## oxygen chemisorbed on a one-atom-thick tungsten overlayer on the (110) face of molybdenum
r²SCAN (VASP, free layers: 3, k points: 12, layers: 7) results
O adsorption energy at 1/4 ML: -4.21 eV
change in work function at 1/4 ML: -0.05 eV

## O* on the Pt(111)-supported Rh monolayer with -1.3% applied strain
HSE06 (our DFT code, free layers: 2, k points: 16, layers: 4) results
O adsorption energy at 1/4 ML: -2.67 eV
change in work function at 1/4 ML: 0.87 eV

## oxygen on a monolayer of Ir on Ru(0001)
the mean of r²SCAN and BEEF-vdW results
O adsorption energy at 1/4 ML: -1.41 eV
O adsorption energy from 1/4 to 1/2 ML: -0.99 eV
O adsorption energy from 1/2 to 1 ML: 0.16 eV
energy of swapping the top two layers under oxygen: -0.31 eV/atom

## O* on the Os(0001)-supported Re monolayer with +2% applied strain
the mean of r²SCAN and BEEF-vdW results
O adsorption energy at 1/4 ML: -3.62 eV
O adsorption energy from 1/4 to 1/2 ML: -3.45 eV
O adsorption energy from 1/2 to 1 ML: -3.13 eV
change in work function at 1/4 ML: -0.05 eV
upright O vibration at 1/4 ML: 529 cm⁻¹
energy of swapping the top two layers under oxygen: 0.26 eV/atom